Q: What does optB86b-vdW give for Ni_Cr (site 2 of 3) in Cr₂Se₃ (chromium sesquiselenide) (P-31c) (on 1 of 16 sublattice sites) (remark: doubtful: the average over energy may be far from the value at the Fermi level itself, and can even change the other way)?
A: The spin polarization near E_F is 67.16 %.

Q: What does r²SCAN+rVV10 give for a 2D sheet of TiCo₂Se₃ (P2₁/m) (1L)?
A: The spin polarization near E_F is -73.89 % and the maximum local spin moment is 1.893 Bohr magnetons.

Q: What does HSE06 give for S_O (next to 4 La) in La₂Mo₂O₇ (I4₁/amd) (on 1 of 28 sublattice sites)?
A: The spin polarization near E_F is 100 % and the net μ_spin per cell is 16 Bohr magnetons.

Task: estimate the r²SCAN+D3(BJ) result for vanadium on the Ti site in L12 TiPd₃ (on 1 of 8 sublattice sites).
Answer: spin polarization near E_F 23.16 % and maximum local spin moment 1.998 Bohr magnetons

Q: What does r²SCAN give for CaZrMn4Si4 (P4/mmm) (remark: doubtful: the average over energy may be far from the value at the Fermi level itself, and can even change the other way)?
A: The spin polarization near E_F is -30.15 %.

Q: What does MS0 give for Lu_V in CsCl-type VRu (25% Lu-doped) (remark: doubtful)?
A: The spin polarization near E_F is 54.83 %, the net μ_spin per cell is 1.858 Bohr magnetons and the maximum local spin moment is 0.852 Bohr magnetons.

Task: estimate the GGA-PBEsol result for the (100) surface of Mn8Co (I4/mmm) (11.0 Å film) (remark: doubtful).
Answer: spin polarization near E_F -4.81 % and maximum local spin moment 2.835 Bohr magnetons

Q: What does LDA give for MnCo₂Sn (Fm-3m) (remark: doubtful: the average over energy may be far from the value at the Fermi level itself, and can even change the other way)?
A: The spin polarization near E_F is 27.91 %.

Task: estimate the GGA-PBEsol result for the (010) surface of CoPt5 (Cmmm) (5.8 Å film) (remark: doubtful).
Answer: spin polarization near E_F -36.58 %

Task: estimate the r²SCAN+rVV10 result for the Sc₆IrCo₅(010) surface (Cmmm) (19.7 Å thick film) (remark: doubtful).
Answer: spin polarization near E_F -9.82 %

Q: What does r²SCAN give for neutral Vac_Al (site 2 of 3) in Fe₄CoAl₅ (P4/mmm) (40-atom supercell)?
A: The spin polarization near E_F is -44.65 %, the net μ_spin per cell is 17.48 Bohr magnetons and the maximum local spin moment is 2.465 Bohr magnetons.

Q: What does GGA-PBEsol give for the Co₄ZnGa₃(11-20) surface (R-3m) (6.0 Å thick film) (remark: doubtful)?
A: The spin polarization near E_F is -47.97 %.